Relaxed structures from a DFT study of the reaction SiH3N(CH3)2* → SiH2N(CH3)2* + H* on Si-terminated CoSi2(111) precovered with 4.0 (Cp) per nm²

They can include metastable forms and reference structures, such as a clean host or a free molecule. Learned potentials proposed many of the starting structures, and made any amorphous part.

A slab (C30Co48H30Si96), relaxed in rev-vdW-DF2 with the first 72 atoms held:
204
Lattice="13.1029 0 0 -6.5515 11.3475 0 0 0 30" pbc="T T F"
Si 4.368 0 6
Si 10.919 0 6
Si 1.092 1.891 6
Si 7.643 1.891 6
Si -2.184 3.783 6
Si 4.368 3.783 6
Si 1.092 5.674 6
Si 7.643 5.674 6
Si -2.184 7.565 6
Si 4.368 7.565 6
Si -5.46 9.456 6
Si 1.092 9.456 6
Co 2.184 0 6.772
Co 8.735 0 6.772
Co -1.092 1.891 6.772
Co 5.46 1.891 6.772
Co 2.184 3.783 6.772
Co 8.735 3.783 6.772
Co -1.092 5.674 6.772
Co 5.459 5.674 6.772
Co -4.368 7.565 6.772
Co 2.184 7.565 6.772
Co -1.092 9.456 6.772
Co 5.459 9.456 6.772
Si 0 0 7.544
Si 6.551 0 7.544
Si 3.276 1.891 7.544
Si 9.827 1.891 7.544
Si 0 3.783 7.544
Si 6.551 3.783 7.544
Si -3.276 5.674 7.544
Si 3.276 5.674 7.544
Si 0 7.565 7.544
Si 6.551 7.565 7.544
Si -3.276 9.456 7.544
Si 3.276 9.456 7.544
Si 2.184 0 9.088
Si 8.735 0 9.088
Si -1.092 1.891 9.088
Si 5.46 1.891 9.088
Si 2.184 3.783 9.088
Si 8.735 3.783 9.088
Si -1.092 5.674 9.088
Si 5.459 5.674 9.088
Si -4.368 7.565 9.088
Si 2.184 7.565 9.088
Si -1.092 9.456 9.088
Si 5.459 9.456 9.088
Co 0 0 9.861
Co 6.551 0 9.861
Co 3.276 1.891 9.861
Co 9.827 1.891 9.861
Co 0 3.783 9.861
Co 6.551 3.783 9.861
Co -3.276 5.674 9.861
Co 3.276 5.674 9.861
Co 0 7.565 9.861
Co 6.551 7.565 9.861
Co -3.276 9.456 9.861
Co 3.276 9.456 9.861
Si 4.368 0 10.633
Si 10.919 0 10.633
Si 1.092 1.891 10.633
Si 7.643 1.891 10.633
Si -2.184 3.783 10.633
Si 4.368 3.783 10.633
Si 1.092 5.674 10.633
Si 7.643 5.674 10.633
Si -2.184 7.565 10.633
Si 4.368 7.565 10.633
Si -5.46 9.456 10.633
Si 1.092 9.456 10.633
Si 3.295 9.497 12.14
Si 6.513 0.027 12.163
Si 3.27 1.902 12.171
Si 9.822 1.887 12.19
Si 0.024 3.784 12.189
Si 6.553 3.773 12.176
Si 3.295 5.645 12.154
Si -3.267 5.657 12.171
Si -0.027 7.56 12.153
Si 6.574 7.574 12.167
Si -3.312 9.461 12.182
Si 6.564 11.323 12.175
Co 4.332 0.014 12.928
Co 4.401 7.571 12.925
Co 1.074 9.502 12.907
Co 4.384 11.345 12.923
Co 1.107 1.857 12.98
Co 7.64 1.881 12.965
Co -2.174 3.774 12.961
Co 4.368 3.787 12.976
Co 1.108 5.695 13.025
Co 7.651 5.657 12.968
Co -2.171 7.558 12.954
Co 7.62 9.46 13.097
Si 2.211 7.626 13.346
Si -4.345 7.537 13.603
Si -1.085 1.881 13.658
Si 5.462 1.899 13.713
Si 2.181 3.763 13.697
Si 8.737 3.774 13.691
Si -1.107 5.657 13.707
Si 5.473 5.689 13.668
Si -1.109 9.465 13.659
Si 2.182 11.345 13.703
Si 5.409 9.452 13.77
Si -4.379 11.341 13.811
Si 4.357 0.018 15.166
Si 0.974 9.423 15.21
Si 4.345 11.328 15.206
Si 1.063 1.876 15.307
Si 7.616 1.859 15.299
Si 10.909 3.725 15.332
Si 4.403 3.834 15.304
Si 7.624 5.623 15.342
Si -2.23 7.472 15.295
Si 4.299 7.568 15.272
Si 0.938 5.49 15.413
Si 7.398 9.539 15.419
Co 2.019 7.404 15.457
Co 8.622 7.631 15.832
Co 11.991 1.802 15.923
Co 5.426 5.734 15.933
Co 5.434 1.863 16.026
Co 8.724 3.741 15.967
Co 2.213 3.758 15.976
Co -1.198 5.618 16.002
Co -1.181 9.461 15.981
Co 2.215 11.224 16.011
Co 5.135 9.455 16.213
Co 2.181 0.016 16.277
Si -3.327 9.413 16.368
Si 3.297 1.947 16.534
Si 9.781 1.835 16.604
Si 3.19 5.777 16.736
Si -0.004 7.549 16.669
Si 2.927 9.147 16.733
Si 0.084 11.314 16.668
Si -0.03 3.655 16.819
Si 6.507 3.793 16.779
Si 9.715 5.72 16.815
Si 6.526 7.576 16.797
Si 13.045 0.016 16.876
C -1.885 10.117 17.93
C 4.555 1.248 18.024
C -3.365 10.553 18.033
C 3.113 0.673 18.103
C 5.495 0.036 18.198
C 5.237 9.379 18.237
C 2.322 8.212 18.306
C 0.799 7.936 18.439
C 2.955 6.796 18.474
H 8.236 6.265 18.622
C 6.145 8.205 18.642
H -1.649 9.304 18.622
C 5.975 10.651 18.65
H 4.715 2.054 18.743
C 6.579 3.879 18.743
C 9.317 6.065 18.746
H -3.163 8.223 18.744
H -4.012 10.025 18.737
H 2.425 1.111 18.834
C -0.098 3.553 18.77
H 7.284 4.726 18.802
H 0.261 8.807 18.844
H 4.287 9.329 18.779
H 3.964 6.853 18.897
H -0.208 4.637 18.962
H 11.872 0.086 19.058
H 8.035 2.158 19.12
H 10.835 2.953 19.087
H 5.628 7.36 19.122
H 5.959 0.04 19.2
C -3.087 7.269 19.24
H 2.587 8.783 19.221
H 2.115 3.325 19.282
H 4.717 5.06 19.327
C 0.782 6.755 19.346
C -1.235 2.822 19.39
C 1.978 6.132 19.369
C 7.154 2.705 19.457
C 1.091 3.029 19.498
C 7.149 8.822 19.538
C 5.381 4.231 19.554
C 7.037 10.17 19.563
H 9.219 4.035 19.779
C 9.62 5.043 19.776
H 2.2 5.236 19.945
H -0.109 6.442 19.887
H 7.869 8.246 20.121
H -5.45 10.837 20.168
C -0.772 2.038 20.401
C -2.433 6.981 20.398
C 0.675 2.164 20.464
C 6.408 2.451 20.569
C 5.311 3.401 20.634
C -2.674 5.588 20.727
H -1.839 7.676 20.993
H 11.728 1.414 21.061
H 1.318 1.655 21.185
H 6.592 1.66 21.297
H 4.557 3.435 21.42
H -2.274 5.067 21.597
